Calculated properties

In2O3 (Ia-3) with Sb on 1.56% of the In sites (4.8×10²⁰ cm⁻³), periodic array of neutral dopants, site beside 6 O, at the undoped r2SCAN lattice, no spin-orbit coupling; TASK on r2SCAN geometries (remark: the same calculation in HSE06 missed its lab check); Burstein–Moss shift of the undoped host at the same electron concentration in the rigid-band approximation 1.128 eV; m*_e,opt of the undoped host in the RBA at matched carrier density 0.397 m_0; unscreened plasma frequency ħω_p (rigid-band model of the undoped host, same electron density) 1.82 eV
thermal ALD of ruthenium films on Ru(0001) from RuF5, with H2 as the second reactant, doses: 10 Pa for 2 s then 100 Pa for 10 s, with 5 s purges; a mean-field microkinetic model on optB88-vdW//rev-vdW-DF2 (worse than guessing on published processes) (remark: this model missed its lab check; self-limited growth; the outcome rests on a by-product's vapour pressure, which is very unsure); net growth per cycle of ruthenium at a deposition temperature of 200 °C 1.5 atoms/nm²
otherwise hydrogen-covered germanium (110) face, band of the bend of GeH bonded to three Ge (2 modes per cell) beside the reacting site before the step AsH3(g) → AsH2* + H* (at two bonded surface atoms (bare Ge and bare Ge)), lateral cell size 1.4 nm²; PBEsol; mean harmonic wavenumber weighted by IR intensity 546 1/cm
PtAl2 (platinum dialuminide) (Fm-3m), fluorite type, uniaxial deformation normal to (111), transverse strains held at zero; PBEsol; true stress σ at a tensile strain of 1.2% 2.36 GPa; true stress σ at a tensile strain of 3% 5.60 GPa; true stress σ at a tensile strain of 6% 10.4 GPa; true stress σ at a tensile strain of 9% 14.5 GPa; true stress σ at a tensile strain of 12% 17.6 GPa; true stress σ at a tensile strain of 15% 19.9 GPa
hexagonal gallium nitride, gold incorporated on the gallium sublattice, charge -1, spin 1/2, about C3v symmetry, nucleus: Au with 4 N at 2.15 to 2.22 Å, part of the defect and with the most spin; HSE06; spin-up minus spin-down electron count in the atom's Voronoi cell 0.417 electrons; s-orbital spin population in the atom's PAW sphere -0.009 electrons; PAW-sphere p spin population of the atom 0.041 electrons; d-projected spin magnetization within the atom's PAW sphere 0.359 electrons
Al(C2H5)2(acac) adsorbed on Al/Cu-terminated θ-CuAl2(101), acac: acetylacetonate; RPBE//rev-vdW-DF2 (remark: the same calculation in rev-vdW-DF2 missed its lab check); energy of adsorption (negative = exothermic) 0.70 eV; formation energy taking Al(s), CH4(g), H2O(g) and H2(g) as the reference states 8.42 eV
B4 zinc oxide, copper incorporated on the zinc sublattice adjacent to an oxygen monovacancy, charge 0, spin 1/2, about Cs symmetry, nucleus: Cu with 3 O at 1.91 to 1.95 Å, part of the defect and with the most spin; PBEsol on HSE06 geometries (remark: transition-metal guests' couplings missed their lab check; this charge is never the stable one; not a gapped ground state in this method; the orbital term is left out, and may be large); ⁶³Cu anisotropic hyperfine constant b (A∥ = a + 2b) -102 MHz
reaction Hf(N(CH3)2)3(Cp)* → Hf(cyclo[CCHCHCHCH])(N(CH3)2)3* + H* on Hf/N-terminated HfN(100); r2SCAN+rVV10//rev-vdW-DF2 (remark: this method puts whole depositions too far uphill; an adsorbate's ring lies on the surface, and has nearly left its metal); Δ_rE for separately adsorbed species -1.48 eV
decomposition of surface-bound CH3CH2I to surface-bound CH2CH2I and H on Mo(110) with 5.3 coadsorbed I atoms per nm², simulation cell of 1.12 nm² in the surface plane; harmonic transition-state theory on optB88-vdW//rev-vdW-DF2 (remark: the same calculation in rev-vdW-DF2 missed its lab check on clean surfaces' barriers; the barrier may be too high, as the path starts above the reactants' lowest state; any barrier to entering the layer is left out; the saddle is mainly another motion than the bond's breaking; further bonds break past the saddle); log10(s_r) at 300 °C, with s_r the reactive sticking coefficient without blocking by the layer -1.4
the aqueous cleavage of the In-As bond of In(OH)2(H2O)-AsH2 (a cluster model of InAs) by acid hydrolysis with H3O⁺, 6 further explicit waters, etchant at 1 mol/L, hydrolysis; ωB97M-V/C-PCM//B3LYP-D4 (remark: this method missed its lab check; the change with temperature is unreliable; the metal has fewer neighbors than in many solids, so may react far more easily than its film; the metal may hold too few waters; ωB97M-V's barriers on metals are below measured ones); log10 of the per-bond transition state theory rate in s⁻¹ at 80 °C in 1 M etchant -3.5; log10 of the per-bond transition state theory rate in s⁻¹ at 160 °C in 1 M etchant -0.5
ligand-transfer intermediate in the gas-phase reaction W(CH3)Cl4 + Al(CH3)3 → W(CH3)2Cl3 + Al(CH3)2Cl, multiplicity 2, with the old bond retained and the new bond formed; ωB97M-V//ωB97X-D3(BJ) (remark: not checked against measurements; strong spin-orbit coupling is left out); enthalpy relative to the separated reactants at 298 K -85.6 kJ/mol
Ni3Al (trinickel aluminide) (Pm-3m), L12, pulled along [111], free to relax laterally and in shear; PBEsol (remark: past the first instability in PBEsol); minimum eigenvalue of the acoustic tensor at 12.5% tensile strain 8.6 GPa; minimum eigenvalue of the acoustic tensor at 20% tensile strain -10.3 GPa
gas-phase silylation Rh(Me-amd)(CO)2 + Si2H6 → Rh(SiH3)(CO)2 + SiH3N(C(CH3)(NCH3))(CH3), Me-amd: N,N'-dimethylacetamidinate; PW6B95-D3(BJ)//ωB97X-D3(BJ) (remark: not checked against measurements); TS enthalpy at 298 K relative to separated reactants (singlet pathway, step 1 of 2) 38.5 kJ/mol
amorphous In-Ga-Zn oxide (In:Ga:Zn = 10:1:1), O atom (bonded to 3 In at 2.11 to 2.17 Å), defect-free, quenched sample 7; r2SCAN with semicore states (remark: such values missed their lab check; a learned potential made the glass; the sign means little, as η is near 1); ¹⁷O quadrupole coupling constant (C_Q) 2.01 MHz
3C-silicon carbide, zirconium incorporated on the carbon sublattice, relaxed off-site Zr, interstitial–vacancy-like configuration, defect charge +2; r2SCAN + T-matrix (remark: not checked against measurements; the defect's scattering is probably a little low; a charged defect's resonance can depend on the cell's size); first (lowest) phonon-scattering resonance frequency, from phase shifts, whether sharp or broad 5.0 THz
In-Ga-Zn oxide (amorphous, 2:1:3 metal atomic ratio), O atom (bonded to 1 In, 1 Ga and 2 Zn; 2.72 Å from the defect) at an O vacancy (charge +2; the missing O was bonded to 3 In and 1 Zn; nearest metals In at 2.2 Å, Zn at 2.4 Å, In at 2.4 Å, In at 2.5 Å and Zn at 2.8 Å); r2SCAN (remark: such values missed their lab check; a learned potential made the glass; the sign means little, as η is near 1); ¹⁷O quadrupole coupling constant (C_Q) 2.84 MHz; EFG tensor asymmetry 0.98